At the r2SCAN with HSE06 band edges level, Zn-site P in ordered Mg0.5Zn0.5O in Pmc21 (ordered alloy, under the most favorable growth conditions for the defect, Δμ_P = -1.41 eV and Δμ_Zn = 0 eV relative to the elemental phases) (remark: the host itself is unstable; the chemical potentials are unsure; not checked against measurements) shows a formation energy with Fermi level at valence band top (charge +1) of 0.71 eV. According to r2SCAN with HSE06 band edges, Si-site Ru in zircon-type HfSiO4 (optimal growth conditions for doping, Ru at -1.39 eV and Si at -7.1 eV on a chemical-potential scale where the pure elements are 0) (remark: an unsure finite-size correction; not checked against measurements) has a formation energy with Fermi level at valence band top (charge +4) of -1.10 eV and a formation energy with Fermi level at valence band top (charge -4) of 24.03 eV.